First-principles data

Compound, Symmetry, Method, Density of states within about 0.2 eV of the Fermi level [states/eV per atom]
ordered Hf₀.₄Zr₀.₄Ti₀.₂N, "I4mm, no. 107", vdW-DF-cx, 0.354